Calculated properties

Compound  Symmetry  Case  Theory  Result
GdNi<sub>2</sub>Zn<sub>3</sub>  P6/mmm  (10-10) surface  RPBE  adsorption energy of H by RPBE -0.524 eV; adsorption energy of CO by RPBE -1.12 eV; adsorption energy of H less that of CO by RPBE 0.59 eV
CaFeGe<sub>2</sub>Mn  I-4m2  -  r²SCAN  bulk modulus 76 GPa